First-principles data

Task: estimate the HSE06 result for Ag3PtCu2Al2 (space group Fmmm) (remark: doubtful: the cell and its end members may not have kept one structure).
Answer: excess enthalpy over a mechanical mixture of P4/mmm Pt2CuAl and P4/mmm Ag2CuAl 21.01 meV atom⁻¹